Computed values

As measured, unstrained In2O3 (Ia-3) has an optical gap of 3.7 eV. We ran HSE06 on bixbyite indium oxide (+1.5% biaxial strain in the (111) plane) and found that its computed electronic band gap is 2.5 eV. When MgZn5S4Se2 (P3m1) (at 3 GPa) is calculated with GW (G0W0 from HSE06), the computed electronic band gap is 3.5 eV. We ran PBEsol+DMFT on TaNbN2 (Pc) and found that its computed electronic band gap is 0.8 eV. We ran HSE06 on Sn4Pb2Se3Te3 (P2/m) (at 2 GPa) and found that its computed electronic band gap is 0.0 eV. When Mg2Cd2S3Se (Amm2) is calculated with HSE06, the computed electronic band gap is 2.7 eV. We ran RS-DDH on C13H10N4Te5 (C2) (+1.5% biaxial strain in the (010) plane, other dimensions held) and found that its computed electronic band gap is 2.6 eV. We ran PBEsol on Ag2CuAu2 (I4mm) and found that its computed electronic band gap is 0.0 eV. We ran Hartree-Fock on In2ZrSnF10 (C2/m) and found that its computed electronic band gap is 9.1 eV. When LiGe2P3 (Imm2) is calculated with RS-DDH, the computed electronic band gap is 0.7 eV. As measured, Li (bcc, Im-3m) has a band gap of 0 eV (a metal, no gap). We ran WC on lithium (Fm-3m) and found that its computed electronic band gap is 0.0 eV. When manganese(II) nitride (I4/mmm) (-1% biaxial strain in the (001) plane) is calculated with r2SCAN (remark: not the ground state), the computed electronic band gap is 0.0 eV. When Ba2BiO3F (P4/nmm) is calculated with HSE06, the computed electronic band gap is 1.9 eV. When Cd7Se5Te2 (R3m) is calculated with r2SCAN, the computed electronic band gap is 0.5 eV. When Fe2Pt3Pd7 (C2/m) (+3.6% shear strain between [010] and [100]) is calculated with HSE06, the computed electronic band gap is 0.0 eV. We ran vdW-DF2 on MoWCoAl6 (P2) and found that its computed electronic band gap is 0.0 eV. We ran HSE06 on HgBi2 (P-3m1) (remark: doubtful: it relaxed to a cell whose proportions differ from the given one's by over 8%) and found that its computed electronic band gap is 0.0 eV. We ran PBEsol on TiRuSi (Pnma) and found that its computed electronic band gap is 0.0 eV. When AgLiIn2Te4 (Aem2) is calculated with revM06, the computed electronic band gap is 2.2 eV. We ran r²SCAN+D3(BJ) on TaW2SnS8 (P3m1) (+3% uniaxial strain along [11-20]) and found that its computed electronic band gap is 0.0 eV. When MgGa2Te4 (Ama2) is calculated with revTPSS, the computed electronic band gap is 0.4 eV. When Ag2CdGeTe3S (P1) (P1 order with 50% unlike pairs) is calculated with GW (G0W0 from HSE06), the computed electronic band gap is 0.5 eV. We ran LDA on C2H5N11O2 (P-1) (at 3 GPa) and found that its computed electronic band gap is 1.7 eV. When Zn2Cd2S3Se (P4/mmm) is calculated with r2SCAN, the computed electronic band gap is 0.0 eV. When Hf3MoC3N (Amm2) is calculated with AM05, the computed electronic band gap is 0.0 eV.